DFT results

## KV5Se8 (Cm)
r2SCAN results
average on-site force constant of K: 20 N/m
average on-site force constant of V: 133 N/m
average on-site force constant of Se: 119 N/m

## NaBS2 (R-3c)
r2SCAN results
average on-site force constant of Na: 20 N/m
average on-site force constant of B: 322 N/m
average on-site force constant of S: 201 N/m

## anti-Th3P4-type La4Sb3
r²SCAN+rVV10 results
average on-site force constant of La: 74 N/m
average on-site force constant of Sb: 89 N/m

## barium palladium hydride Ba2PdH4 (Pnma)
r2SCAN results
average on-site force constant of Ba: 65 N/m
average on-site force constant of Pd: 99 N/m
average on-site force constant of H: 41 N/m